According to r²SCAN+rVV10, PbAl2ZrO6 (R32) has a V/N of 10.4 A^3/atom.
According to r²SCAN, Co2NiAl5 (I4mm) has a V/N of 12.3 A^3/atom.
According to r²SCAN, CrPt5P (P4/mmm) (spins up-up-down) has a magnetic moment per atom of 0.16 Bohr magnetons per atom.
According to evGW0@r²SCAN, K5AgO2Te (P4/mmm) has a theoretical minimum direct band gap of 3.138 eV.
At the SevenNet-l3i5 (machine-learned potential) level, CsAcSe2 (P6_3/mmc) shows a shear modulus (VRH average) of 11.33 GPa, an isotropic Young's modulus in the Voigt–Reuss–Hill (VRH) scheme of 29.46 GPa, an elastic stiffness coefficient c11 of 46.50 GPa, an elastic stiffness coefficient c12 of 21.42 GPa, an elastic stiffness coefficient c13 of 14.57 GPa and an elastic stiffness coefficient c33 of 32.43 GPa.
According to MS2, CsCl-type yttrium phosphide has a density of states within about 0.2 eV of the Fermi energy of 0.368 states/eV per atom.
According to GGA-PBEsol, RhNi4 (I4/mmm) (remark: doubtful) has an E_MAE (easy axis > 0) of 0.012 meV/atom and a K_MCA (> 0 for an easy axis) of 0.174 MJ/m³.
According to SevenNet-0 (machine-learned potential), MgLa3N (Pmmm) (remark: without LO-TO splitting) has a highest optical phonon frequency at Γ of 224 cm⁻¹.
According to HSE, NbCo4B2 (Cmmm) (NM calculation) has a theoretical energy gap of 0.00 eV.
At the GGA-PBEsol level, Sc5Ag4Zn (P4/mmm) (uniaxial [110] strain of -1.5%) shows a density of states within about 0.2 eV of the Fermi energy of 0.868 states/eV per atom and a tension-positive uniaxial stress of -1.283 GPa.
At the GGA-PBEsol level, PbZnTe2 (P3m1) shows a V/N of 35.2 A^3/atom.
At the rev-vdW-DF2 level, h-BN (P63/mmc) (+1% uniaxial strain along [1-100]) shows a m_e* of 0.52 m₀.
At the PET-OMat-S (machine-learned potential) level, CsRbCa2As2 (P4mm) shows a V/N of 37.0 A^3/atom.
According to PET-OMAD-S (machine-learned potential), BeHgGeSe4 (I-4) has a formation energy of -0.38 eV per atom.
At the GGA-PBEsol level, HfZr3O8 (I-42m) (+0.75% biaxial strain in the (100) plane) shows a strong optical absorption onset E_onset at 10 μm⁻¹ of 4.484 eV, a reflectance at 589 nm of 17.56 %, a refractive index at a wavelength of 589 nm of 2.442, an absorption index k at 589 nm of 0.000, a refractive index at a wavelength of 193 nm of 2.722 and an absorption index k at 193 nm of 1.060.
At the GGA-PBEsol level, AgAlZrSe4 (I-4) shows a theoretical energy gap of 1.43 eV.